Simulation summary

PET-OMat-S (machine-learned potential) gives tungsten diarsenide (C2/m) (+2.4% (010) biaxial strain, out-of-plane dimension fixed) (remark: without LO-TO splitting) a highest zone-center phonon frequency of 261 cm-1. PBEsol predicts that AuInNi (Imma) has a density of states within about 0.2 eV of the Fermi level of 0.476 states/eV per atom. HSE12s predicts that AlAs4In3 (R3m) has a calculated smallest direct gap of 0.899 eV. MACE-MPA-0 (machine-learned potential) gives Ba2Br3H3O3Sr (R3) a shear modulus (Hill average) of 8.31 GPa, a Young's modulus (Hill average) of 22.97 GPa, a highest zone-centre vibration of the computed cell of 3603 cm⁻¹, an energy of mixing from SrHOBr and BaHOBr in the P3m1 structure of -2.013 meV/atom, a Poisson's ratio (Hill average) of 0.382 and a longitudinal speed of sound in a polycrystal of 3.276 km/s.